compound	case	method	remark	result
gas-phase dissociation ScCl2(OEt)⁻ → ScCl2⁻ + OEt	-	ωB97M-V//ωB97X-D3(BJ)	not checked against measurements; unsure, as CCSD(T) disagrees; a structure keeps a stray imaginary mode	energy of dissociation at 0 K 4.63 eV
gaseous Si(OH)(OMe)3	-	PBE0-D3(BJ)	-	total dipole moment 0.33 D; ε_HOMO -8.17 eV; theoretical E_gap (HOMO-LUMO) 7.97 eV; ZPVE 376.7 kJ mol⁻¹; standard absolute molar entropy, 298 K 452 J/(mol K); harmonic frequency of the strongest IR band 1152 1/cm
amorphous InGaZnO4 of low density (4.75 g/cm³)	Zn atom (bonded to 4 O; 3.30 Å from the defect) at interstitial H (charge -1; as H on metal; nearest metals In at 1.9 Å, In at 1.9 Å, Ga at 3.2 Å, Ga at 3.2 Å and Zn at 3.3 Å)	HSE06 on r2SCAN geometries	such values missed their lab check; a learned potential made the glass; usually not the lowest form at this charge; includes a lasting rearrangement of the glass	C_Q (e²qQ/h) of ⁶⁷Zn 19.5 MHz
aqueous Si-H hydrolysis of the SiGe model cluster Si(GeH3)2F-H by H2O	3 further explicit waters, in pure water, associative path	r2SCAN-D4/SMD//B3LYP-D4	this method missed its lab check	Gibbs energy of activation at 25 °C taken as the largest increase from the reactants or any preceding minimum 59.2 kJ mol⁻¹; log10 of the per-bond transition state theory rate in s⁻¹ at 25 °C in pure H2O 2.4
H-terminated Ge(100)-(2×1) (one H per dimer atom)	band of the antisymmetric deformation of CH3 bonded to N (the lower in wavenumber of 2 such; 3 modes per cell) at the reacting site after the step Ge-H* + Hf(NEtMe)4 → Ge-Hf(NEtMe)3* + HNEtMe, 1.3 nm² cell	r2SCAN+rVV10	the product may have lower forms	harmonic freq. (intensity-weighted avg.) 1424 1/cm; harmonic wavenumber ν̃ of the deuterated analogue (D instead of H) 1023 1/cm
amorphous In-Zn mixed oxide with a molar In-to-Zn ratio of 2:1	In atom (bonded to 5 O; to 6 O without the defect; 2.35 Å from the defect) at an O vacancy (charge 0; the missing O was bonded to 3 In; nearest metals In at 1.4 Å, In at 2.1 Å, In at 2.4 Å, In at 3.3 Å and In at 3.3 Å)	r2SCAN meta-GGA	such values missed their lab check, which had only other elements; a learned potential made the glass; the sign means little, as η is near 1	indium-115 quadrupolar coupling C_Q 185 MHz; EFG tensor asymmetry 0.98
a-In-Ga-Zn-O (In:Ga:Zn = 2:3:1) containing an H_i defect	174-atom sample no. 3	HISS	a learned potential made the glass; not checked against measurements	level depth EC − ε(+1/-1) with each charge at its own most stable site (charge -1 limited to the hydride form) -0.32 eV; EC − ε(+1/-1) with each charge state at its lowest-energy site -0.06 eV
gaseous GeH2I2	name: diiodogermane	binary-encounter-Bethe (BEB) theory on Hartree-Fock orbitals with an ωB97M-V threshold	not checked against measurements	Maxwellian EII rate coefficient at kT_e = 2 eV 6.9e-16 m³/s; Maxwellian EII rate coefficient at kT_e = 3 eV 5.1e-15 m³/s; Maxwellian EII rate coefficient at kT_e = 5 eV 2.9e-14 m³/s; Maxwellian EII rate coefficient at kT_e = 10 eV 1.3e-13 m³/s